intermetallic ReCo (P-6m2, no. 187) by r2SCAN -> magnetization M 0.00 μB/atom
LiZn2Ta2F15 (lithium zinc tantalum fluoride) (P3c1, no. 158) by r2SCAN -> V/N 12.7 Å^3/atom
half-Heusler ZrIrAs (F-43m) by r2SCAN -> V/N 19.1 Å^3/atom
CsCl-type RbBr (Pm-3m, no. 221) by r²SCAN+rVV10 -> area-averaged γ of the equilibrium crystal shape (ECS) 0.27 J/m2, Wulff shape flatness 1, elongation of the equilibrium crystal habit 1, ECS sphericity 0.96, E_f of a 5 nm nanoparticle -1.913 eV atom⁻¹
MgHfAs2 (magnesium hafnium arsenide) (P-3m1, no. 164), (01-11) facet by r2SCAN -> work function 4.00 eV
HfNI (Pmmn, no. 59) by HSEsol -> V/N 23.9 Å^3/atom
Zn3MoO6 (zinc molybdenum oxide) (P-421m, no. 113) by HSE06 -> calculated energy band gap 3.24 eV
intermetallic Fe14CoGa (Cmmm, no. 65) by r2SCAN -> crystal density 8.02 g cm⁻³, E_hull (compound itself excluded from the hull) 6 meV/atom, atomisation energy per atom 4.62 eV atom⁻¹, total DOS at the Fermi energy 0.45 per eV per atom
intermetallic LuMg2 (Fd-3m, no. 227) by r2SCAN -> elastic shear modulus 28 GPa, Young's modulus E 70 GPa
Fe6Ga2B (iron gallium boride) (P-62m, no. 189) by r2SCAN -> V/N 11.6 Å^3/atom
Sr16Bi7PdPtSc7O48 (P-1, no. 2), (100) facet by r2SCAN -> surface energy 1.30 J/m2
TiGe6NbMoF24 (C2/c) by r²SCAN+U+rVV10 -> formation enthalpy -2.67 eV atom⁻¹
Al2SiO (R-3m, no. 166), (01-15) facet by r2SCAN -> ionisation energy 4.82 eV
ScTiSb (scandium titanium antimonide) (P-62m, no. 189) by r²SCAN+rVV10 -> crystal density 5.66 g cm⁻³, E_hull (compound itself excluded from the hull) 64 meV/atom, atomisation energy per atom 4.74 eV atom⁻¹, total DOS at the Fermi energy 0.13 per eV per atom
KBaPdTaO6 (Pnnm, no. 58) by r²SCAN+rVV10 -> magnetization M 0.00 μB/atom
Pb2GeO6 (Pbcn, no. 60) by HSE06 -> calculated smallest direct band-gap energy E_g,dir 0.99 eV
Sc2Zr3C2O4 (P-3m1, no. 164), (0001) facet by r2SCAN -> work function 3.42 eV
Zr2GeO6 (P2/c, no. 13), (13-1) facet by r2SCAN -> surface energy 1.31 J/m2
KCaNi4P4 (potassium calcium nickel phosphide) (P4/mmm, no. 123) by r2SCAN -> elastic shear modulus 40 GPa, Young's modulus E 98 GPa
BaThS3 (barium thorium sulfide) (Pnma, no. 62), vacant S site by a hydrogen-like model (on r²SCAN's band mass) (remark: a hydrogen-like estimate) -> donor level below the CBM (HSE06) 0.03 eV, ΔE between deepest V_anion level and nearest band edge (HSE06) 0.12 eV
PbMg8Si7F48 (P1) by r2SCAN -> formation enthalpy -3.46 eV atom⁻¹
intermetallic Pd5Tl3 (Pbcm, no. 57) by r2SCAN -> formation enthalpy -0.23 eV atom⁻¹
ordered Rb0.75Li0.25Si (P213, no. 198) by r²SCAN+rVV10 -> crystal density 2.45 g cm⁻³, E_hull (compound itself excluded from the hull) 42 meV/atom, atomisation energy per atom 3.05 eV atom⁻¹
Mn2PtB2 (Cmmm) by r2SCAN -> formation enthalpy -0.48 eV atom⁻¹